Simulation summary

Ca4ZnO5 (I4) by HSE -> unit-cell parameter a 7.407 Å, cell parameter along the c axis 4.790 Å, ρ_calc 3.863 g cm⁻³, mean nearest-neighbour distance 2.247 Å, shortest bond length from Zn to its first coordination sphere 2.065 Å, d_max from Zn to its first coordination shell 2.259 Å
Al₂Cr₃NbC₂ (P3m1, #156) by GGA-PBEsol (remark: doubtful: the average over energy may be far from the value at the Fermi level itself, and can even change the other way) -> electronic density of states near the Fermi level (within about 0.2 eV) 0.720 states/eV per atom
LuF₃ (Pm3̄m, #221), +2.4% [001] uniaxial strain by MACE-MPA-0 (machine-learned potential) -> strain energy Es 6.481 meV per atom, longitudinal stress in uniaxial tension (+) or compression (−) 4.367 GPa
Nb₃TiCN₃ (R3m, #160), (101̄0)-plane biaxial strain: -4.5% by r²SCAN -> electronic density of states near the Fermi level (within about 0.2 eV) 0.355 states/eV per atom, strain energy Es 83.51 meV per atom, mean in-plane stress σ∥ (positive = tensile) -28.67 GPa
Al₂In₂STe₃ (P3m1, #156), +2% biaxial strain in (0001), no Poisson relaxation by r2SCANh -> theoretical Eg^dir 1.142 eV
AuAgRb₂Cl₅F (Fmm2, #42), at the lattice parameters of Cs₂AgAuCl₅F by HSE -> mean nearest-neighbour distance 2.517 Å, average Rb-site bond length (12 nearest neighbors) 3.809 Å
PtCo₂V₃ (P4/mmm, #123) by MACE-MPA-0 (machine-learned potential) -> lowest Γ-point phonon frequency excluding acoustic modes (imaginary reported as negative) 71.81 cm⁻¹
TiMo3S2Se4Te2 (P3m1) by SOGGA -> electronic density of states near the Fermi level (within about 0.4 eV) 0.321 states/eV per atom, DOS spin polarization near EF 2.72 %, maximum spin magnetic moment on a single atom 0.149 Bohr magnetons
IrK₂Br₆ (Fm3̄m, #225) by GGA-PBEsol -> atomic volume 29.1 Å³ per atom
Ag₅Cu₄ (I4/mmm, #139) by SevenNet-0 (machine-learned potential) -> lowest Γ-point phonon frequency excluding acoustic modes (imaginary reported as negative) 51.76 cm⁻¹
Mg₃Co₄Ge (P4/mmm, #123), at 10 gigapascals by GGA-PBEsol -> atomic volume 11.9 Å³ per atom
Sc2CoAs (Amm2), +2.4% biaxial strain in the (010) plane by mBEEF -> electronic density of states near the Fermi level (within about 0.2 eV) 0.439 states/eV per atom, average Fermi velocity 2.022 10⁵ m/s
Ge₄SPoTe₂ (Fmm2, #42), (001)-plane biaxial strain: +0.8% by GGA-PBEsol -> atomic volume 25.8 Å³ per atom
CsIO₃ (R3m, #160), -2.4% biaxial strain in (0001), no Poisson relaxation by r²SCAN (remark: doubtful: two programs disagree under PBEsol) -> mean nearest-neighbour distance 2.086 Å, shortest bond length from O to its first coordination sphere 1.813 Å, d_max from O to its first coordination shell 1.813 Å
tetragonal CHN, at 1.5 gigapascals by DFT-LDA -> lowest Γ-point phonon frequency excluding acoustic modes (imaginary reported as negative) 299.1 cm⁻¹
RbCaVI2Cl4 (C2), no spin by DFT-LDA (remark: doubtful: it includes the strain energy of another functional's geometry) -> ΔE with respect to the FM-initialized state 675.8 meV per V atom
HfAu₃NaTe₄ (P4̄3m, #215) by SevenNet-0 (machine-learned potential) -> atomic volume 32.4 Å³ per atom
Ni₃CoFe₄ (P4mm, #99) by GGA-PBEsol -> maximum spin magnetic moment on a single atom 2.450 Bohr magnetons
Zr2FeAl3 (R-3m), spins up-up-down-down by SOGGA -> net magnetization 0.00 μ_B/atom
AlNb₃N₂ (P6₃/mmc, #194), (0001)-plane biaxial strain: -1% by r²SCAN -> unit-cell parameter a 3.056 Å, cell parameter along the c axis 19.27 Å, ρ_calc 7.112 g cm⁻³, mean nearest-neighbour distance 2.288 Å, shortest bond length from Nb to its first coordination sphere 2.168 Å, d_max from Nb to its first coordination shell 2.187 Å
Bi₃SnGaZn (Imm2, #44) by HSE -> electronic density of states near the Fermi level (within about 0.2 eV) 0.071 states/eV per atom
Sn₂Sc₃N₄ (R3̄m, #166) by N12 -> electronic density of states near the Fermi level (within about 0.2 eV) 0.289 states/eV per atom
Cd₃Au₄Zr₂ (P3̄m1, #164) by PET-MAD-S 1.6 (machine-learned potential) -> modulus of rigidity (Hill average) 22.27 GPa, E_Hill 62.41 GPa, elastic stiffness coefficient c11 164.2 GPa, elastic stiffness coefficient c12 91.00 GPa, elastic stiffness coefficient c13 75.67 GPa, elastic stiffness coefficient c33 143.3 GPa
In₃CuLu₄ (P4/mmm, #123), (001)-plane biaxial strain: +2.4% by r²SCAN -> mean in-plane stress σ∥ (positive = tensile) 1.336 GPa